DFT (r2SCAN) gives substitutional Pt on the Er site at the Er₃Si₅(11-21)/Si(001) interface (areal density 1.69 × 10¹⁴ cm⁻²) (remark: another sort of site lies lower; an idealized interface; this method failed its lab check) an n-type Schottky barrier height of 0.65 eV and a hole barrier height of 0.13 eV.
r2SCAN+rVV10 with HSE06 band edges predicts that Cu3Au(111) on Zr-ended SrZrO3(101) (orthorhombic perovskite structure) has a ΦBn of 2.17 eV.
r2SCAN with HSE06 band edges predicts that TiAl2 on BAs(001) (remark: this method failed its lab check) has a ΦBn of 0.88 eV and a ΦBp of 0.89 eV.
r2SCAN with HSE06 band edges gives the cobalt disilicide/diamond(111) contact (remark: this method failed its lab check) a ΦBn of 4.58 eV and a ΦBp of 0.72 eV.
r2SCAN with hybrid band edges, after melting in r2SCAN gives amorphous Hf0.9Sc0.1O1.95 on Si (remark: this method failed its lab check) a conduction band offset (barrier for electrons) of 1.603 eV and a valence band offset (barrier for holes) of 3.341 eV.
r2SCAN+rVV10 with HSE06 band edges gives a LaRu₂(111) (Fd-3m)/BaPdS₂(110) (Cmcm) Schottky contact (remark: this method failed a lab check: a barrier's change between two metals on one substrate) a ΦBn of 0.30 eV and a ΦBp of 0.90 eV.
r2SCAN with HSE06 band edges predicts that the ditantalum silicide/3C-SiC(110) contact (remark: this method failed its lab check) has a ΦBn of 0.54 eV and a ΦBp of 1.68 eV.
DFT (r2SCAN) gives Al in place of Si at the interface of Mo(110) on 4H-SiC(0001) (1.22×10¹⁴ per cm²) (remark: the cell has a built-in field; a lone dopant may differ; an idealized interface; this method failed its lab check on Si and Ge) an n-type Schottky barrier height of 2.10 eV and a hole barrier height of 0.50 eV.